Computed values

## RbTiO(PO4) (Pna21), Nb on Ti's site, site 4a at 0.13 0.5 0.57
HSE results
trap level Et − Ev (1+/0): 3.99 eV
trap depth Ec − Et (1+/0): 0.80 eV

## Li2RhAl (110) (F-43m), outermost layer Li2RhAl, subsurface Li2RhAl
r²SCAN results
tensile surface stress τ averaged over in-plane directions: 0.0 N/m

## HoZn2 (101) (Imma), outermost layer 2 Zn, subsurface Ho
r²SCAN results
E_vac − EF: 4.53 eV

## SrCuScSe3 (P21/m), Pr_Sr defect
r2SCAN with HSE06 band edges results
remark: 4f levels left out
trap level Et − Ev (1+/0): 1.27 eV
trap depth Ec − Et (1+/0): 0.03 eV

## lithium ytterbium oxide (I41/amd), interstitial Li (Li_i) diffusion, ion charge: 1, path: the easiest
r2SCAN on a learned potential's paths results
migration barrier: 0.21 eV

## potassium hexahydroxoplumbate(IV) (R-3), v_K defect
r2SCAN with HSE06 band edges results
remark: further charges may be stable
unpaired electron number in the q = 0 state: 1
unpaired electron number in the q = -1 state: 0.00

## Ca6Sb2AsP (P21/c), Er_Ca defect, reduced coordinates (0.37, 0.05, 0.25), position 4e
HSE results
remark: 4f levels left out
trap level Et − Ev (1+/0): 1.66 eV
trap depth Ec − Et (1+/0): 0.03 eV

## zinc diselenite (Pbcn), C_O defect, multiplicity 4, Wyckoff letter c, fractional position 0, 0.43, 0.25
r2SCAN with HSE06 band edges results
remark: further charges may be stable
trap level Et − Ev (1+/0): 2.30 eV
trap depth Ec − Et (1+/0): 2.11 eV
trap level Et − Ev (0/2−): 2.35 eV
trap depth Ec − Et (0/2−): 2.05 eV

## GdNiAl2 (010) (Cmcm), outermost layer Gd, subsurface 2 Al
r²SCAN results
E_vac − EF: 2.72 eV

## HfCo2Si2 (I4/mmm), (001) surface, ending in Si over 2 Co
r²SCAN results
E_vac − EF: 4.53 eV

## LiB13C2 (011) (Imma), outermost layer Li, subsurface 2 B, from the bulk band edges
HSE results
ionization potential: 4.98 eV

## GeAsTe3 (P-31m), (10-12) surface, ending in Te over Te, GeAs, Te and Te
r2SCAN+rVV10 results
tensile surface stress τ averaged over in-plane directions: 0.1 N/m

## silver(II) hexafluoroantimonate (001) (P-1), outermost layer F, subsurface F and SbF
r2SCAN+rVV10 results
remark: The electron affinity lies outside the usual range, so it may be wrong
atom-projected moment m of the Ag atoms closest to the surface: 0.62 μB

## wurtzite GaN (P63mc), interstitial Ag, in the growth that favours it most
r2SCAN with HSE06 band edges results
remark: further charges may be stable
defect formation energy at mid-gap: 6.80 eV

## m-zirconium dioxide, H_i–Y_Zr center
PBE0 results
trap level Et − Ev (1+/0): 0.72 eV
trap level Et − Ev (0/2−): 4.61 eV

## 3R-molybdenum sulfide selenide, v_S defect
r2SCAN+rVV10 with HSE06 band edges results
ZPL energy for hole capture by the -1 charge state: 0.88 eV
reorganization energy for hole capture by the q = -1 defect: 0.07 eV
vertical emission energy for radiative hole capture by the -1 state: 0.82 eV
FWHM at room temperature of the luminescence from hole capture by a centre of charge -1: 0.14 eV

## Sc3GaTe6 (Cmc21), v_Ga defect
r2SCAN+rVV10 with HSE06 band edges results
FWHM at room temperature of the luminescence from hole capture by a centre of charge -2: 0.28 eV

## Sc2Mn3Ru (110) (C2/m), outermost layer a half-occupied layer of Mn, subsurface Sc
r²SCAN results
tensile surface stress τ averaged over in-plane directions: 0.9 N/m

## Ta2Ge (Pnma), isolated P solute atom
r²SCAN results
remark: it replaces Ge
dissolution enthalpy under solute-saturated conditions: 0.38 eV
ΔV: -3.7 Å³ per solute atom

## V4CP2 (P-62m)
r²SCAN results
volume: 11.7 Å^3/atom

## Ti3W(PO4)6 (R3), Ti_W defect
r2SCAN with HSE06 band edges results
FWHM at room temperature of the luminescence from electron capture by a centre of charge -1: 0.77 eV

## BaO3 (011) (Aea2), outermost layer a half-occupied layer of O, subsurface 2 O, from the bulk band edges
r²SCAN results
conduction band minimum below the vacuum level: 1.22 eV

## LaFeRhGe2 (101) (I-4m2), outermost layer La, subsurface Rh
r²SCAN results
E_vac − EF: 2.15 eV

## CdZn2S3 (010) (Cc), outermost layer CdZnS, subsurface S
r²SCAN results
surface energy γ: 0.51 J m-2

## 4H-SiC (P63mc), As on Si's site, site 2a at 0 0 0, in the growth that favours it most
r2SCAN with HSE06 band edges results
remark: further charges may be stable
charge-state +1 formation energy (EF at the VB maximum): 0.13 eV
charge-state 0 formation energy (EF at the VB maximum): 3.22 eV

## Ba4B2ON4 (Cmce), N on B's site
r2SCAN with HSE06 band edges results
trap level Et − Ev (1−/2−): 3.32 eV
trap depth Ec − Et (1−/2−): 0.68 eV

## BiPtTeO6 (10-13) (P-31c), outermost layer O, subsurface Bi, PtO2 and O
r²SCAN results
E_vac − EF: 4.52 eV

## Sc2SeS2 (Immm), Sc_i defect, defect formation energy minimized over growth conditions
r2SCAN with HSE06 band edges results
remark: further charges may be stable
charge-state +3 formation energy (EF at the VB maximum): -4.23 eV
charge-state +2 formation energy (EF at the VB maximum): -2.64 eV
charge-state +1 formation energy (EF at the VB maximum): -0.58 eV

## Ca2SnS4 (Pnma), (121) surface, ending in S over 2 S, from the bulk band edges
HSE results
ionization potential: 6.89 eV

## Ca2PdCu (001) (P21/m), outermost layer Ca, subsurface Pd
r²SCAN results
Ca surface-atom displacement along the outward normal, referenced to the slab center: -0.22 Å

## barium calcium tungstate (I4/m), substitutional vanadium on the W site
r2SCAN with HSE06 band edges results
remark: further charges may be stable
FWHM at room temperature of the luminescence from electron capture by a centre of charge 0: 0.74 eV

## hexagonal C40 titanium disilicide (10-10), outermost layer Ti, subsurface 2 Si and, on the other side, outermost layer 2 Si, subsurface Si
r²SCAN results
average surface energy of the two slab faces: 1.96 J m-2
average of the principal surface stresses (mean of both faces, tension positive): 0.2 N/m